Computed values

| Formula | Symmetry | System | Theory | Mean hole mass by G0W0 [mₑ] |
|---|---|---|---|---|
| ordered Rb$_{1.5}$Na$_{0.5}$Te | Pmn2$_{1}$ | start: r²SCAN, carriers: holes | G0W0 from r2SCAN, with spin-orbit coupling where it matters, averaged at 300 K, over all directions | 4.52 |